monoclinic hafnium oxide [P2_1/c], Ta dopant on a Hf site (Ta_Hf), charge -1, spin 1, about C1 symmetry, nucleus: O with 3 Hf at 2.12 to 2.21 Å and 1 Ta at 2.24 Å, 2.24 Å from the atom with the most spin by HSE06 => ¹⁷O HFC principal value Aii (lowest in magnitude) 0.46 MHz, intermediate-magnitude principal value of the ¹⁷O hyperfine tensor 1.32 MHz, principal component of A(¹⁷O) with the largest absolute value 4.46 MHz, core-polarization contribution to the ¹⁷O isotropic hyperfine coupling constant 0.48 MHz
α-quartz silica, complex of a C dopant on an O site and a Cu interstitial (C_O–Cu_i), charge 0, spin 1/2, about C1 symmetry, nucleus: O with 2 Si at 1.61 Å, 3.36 Å from the atom with the most spin by HSE06 => ¹⁷O HFC principal value Aii (lowest in magnitude) -3.22 MHz, intermediate-magnitude principal value of the ¹⁷O hyperfine tensor -3.23 MHz, principal component of A(¹⁷O) with the largest absolute value -6.08 MHz, core-polarization contribution to the ¹⁷O isotropic hyperfine coupling constant 0.52 MHz